First-principles data

wurtzite magnesia (P6$_3$mc, no. 186), (10$\bar{1}$0) surface plane, t$_{film}$ = 8.6 Å / r²SCAN / valence band maximum below the vacuum level 5.68 eV; vs lab value: MgO (Fm-3m): ionisation energy 9.1 eV (UPS)
Ge4 Si2 Ta3 (C222, no. 21), (001) surface plane, t$_{film}$ = 13.4 Å / GGA-PBEsol / WF 4.39 eV